First-principles data

compound, space group, system, functional, result
VOTe, Cmmm, on the lattice of VOSe, PBEsol, mean distance to the nearest neighbour 2.106 Å; mean distance from the Te site to its 3 nearest neighbours 2.470 Å
CoNiSi6V, #107, +3% biaxial (001) strain at constant perpendicular cell length, PBE, mean distance to the nearest neighbour 2.378 Å; shortest distance from Ni to its first shell of neighbours 2.373 Å; longest distance from Ni to its first shell of neighbours 2.386 Å
AlInN2, #115, with the lattice vectors of ScInN2, PBE, mean distance to the nearest neighbour 2.101 Å; mean distance from the Al site to its 4 nearest neighbours 2.044 Å
CuIn, #156, with the lattice vectors of AgIn, PBEsol, mean distance to the nearest neighbour 2.671 Å; mean distance from the Cu site to its 12 nearest neighbours 2.894 Å
O3Ti2, #167, with the lattice vectors of In2O3, PBEsol, mean distance to the nearest neighbour 2.038 Å; mean distance from the Ti site to its 6 nearest neighbours 2.164 Å
SeTe7W4, #6, "[001], [010] shear strain component = +1.12%", PBE+D3(BJ), mean distance to the nearest neighbour 2.719 Å; shortest distance from W to its first shell of neighbours 2.634 Å; longest distance from W to its first shell of neighbours 2.876 Å
Hf2S8SnTi, -, "two-dimensional crystal, uniaxial strain of +1.5% in the sheet plane, transverse to the shortest primitive vector, no Poisson relaxation", PBEsol, mean distance to the nearest neighbour 2.482 Å; height between the outermost atoms 3.073 Å; shortest distance from S to its first shell of neighbours 2.381 Å; longest distance from S to its first shell of neighbours 2.642 Å
FePS4, -, "two-dimensional crystal, with the lattice vectors of NiPS4", LDA, mean distance to the nearest neighbour 2.081 Å; height between the outermost atoms 3.304 Å; mean distance from the Fe site to its 6 nearest neighbours 2.261 Å
PtSSe3V, #156, +1.6% biaxial (0001) strain at constant perpendicular cell length, PBE+D3(BJ), mean distance to the nearest neighbour 2.487 Å; shortest distance from Pt to its first shell of neighbours 2.416 Å; longest distance from Pt to its first shell of neighbours 2.489 Å
CdO3Ti, #161, with the lattice vectors of ZnTiO3, PBEsol, mean distance to the nearest neighbour 1.905 Å; mean distance from the Cd site to its 6 nearest neighbours 2.296 Å
SSeSn, -, "two-dimensional crystal, with the lattice vectors of WSSe", PBEsol, mean distance to the nearest neighbour 2.622 Å; height between the outermost atoms 3.849 Å; mean distance from the Sn site to its 6 nearest neighbours 2.675 Å
Ba2NbO6Y, #225, "[110], [001] shear strain component = +1.8%", PBEsol, mean distance to the nearest neighbour 2.202 Å; shortest distance from Ba to its first shell of neighbours 2.945 Å; longest distance from Ba to its first shell of neighbours 3.008 Å
Mn3CoNi8, P4/mmm, +2.25% shear strain between [001] and [100], LDA, mean distance to the nearest neighbour 2.412 Å; shortest distance from Mn to its first shell of neighbours 2.408 Å; longest distance from Mn to its first shell of neighbours 2.479 Å
MnO6Sr2Ti, #123, with the lattice vectors of Ca2TiMnO6, LDA, mean distance to the nearest neighbour 2.007 Å; mean distance from the Sr site to its 12 nearest neighbours 2.649 Å
GaSSeTl, -, two-dimensional crystal, PBEsol, mean distance to the nearest neighbour 2.519 Å; height between the outermost atoms 5.073 Å; lattice constant a 3.809 Å; mean distance from the Tl site to its 4 nearest neighbours 2.638 Å
CMoNTi, #156, "[0001] axis strained by +1%, remaining dimensions unchanged", PBE, mean distance to the nearest neighbour 2.161 Å; shortest distance from Mo to its first shell of neighbours 2.177 Å; longest distance from Mo to its first shell of neighbours 2.251 Å